Within HSE06, Pd on Ga's site in zinc-blende GaAs in F-43m (charge -1, spin 1, about C3v symmetry, nucleus: Ga with 4 As at 2.41 to 2.47 Å, 3.95 Å from the atom with the most spin, mean of 3 alike) (remark: the ground state is unsure; sensitive to the k-mesh; the isotropic part lacks core polarization) is found to have a principal ⁶⁹Ga hyperfine value (smallest in size) of 25.5 MHz, a principal ⁶⁹Ga hyperfine value (middle in size) of 25.5 MHz and a principal ⁶⁹Ga hyperfine value (largest in size) of 31.6 MHz.
Within RPBE, Mn at the coincidence interface of Cu(111) with O-terminated α-Al2O3(0001) (one solute atom per 0.72 nm², matched at 13:4 surface cells, rotated by 13.9°, Al2O3 strained by -4.2% and -4.2%) (remark: not checked against measurements; an idealized interface, with no sites tried inside the Al2O3; a lower, rearranged form isn't counted; the host has moments that may be an artifact) is found to have a segregation energy from a substitutional site in bulk Cu (negative if bound) (most stable site) of -2.23 eV.